DFT results

c-boron nitride, Be_B–C_N, charge -1, spin 1/2, about C3v symmetry, nucleus: N with 3 B at 1.53 Å and 1 Be at 1.63 Å, 2.76 Å from the atom with the most spin, mean of 3 alike by HSE06 hybrid DFT → isotropic ¹⁴N hfcc 3.81 MHz, ¹⁴N anisotropic hyperfine constant b (A∥ = a + 2b) 1.54 MHz, ¹⁴N quadrupole coupling constant e²qQ/h -1.99 MHz, η 0.13, ∫(ρ↑ − ρ↓) dV over the atom's Voronoi cell 0.022 electrons, N_s↑ − N_s↓ in the atom's PAW sphere 0.002 electrons
gallium(III) nitride, Sc_Ga–Fᵢ, charge 0, spin 1/2, about Cs symmetry, nucleus: N with 4 Ga at 1.93 to 1.96 Å, 2.77 Å from the atom with the most spin by DD-PBE0 on HSE06 geometries (remark: this charge is never the stable one) → isotropic ¹⁴N hfcc 12.8 MHz, ¹⁴N anisotropic hyperfine constant b (A∥ = a + 2b) 4.16 MHz, ¹⁴N quadrupole coupling constant e²qQ/h 0.22 MHz, ∫(ρ↑ − ρ↓) dV over the atom's Voronoi cell 0.076 electrons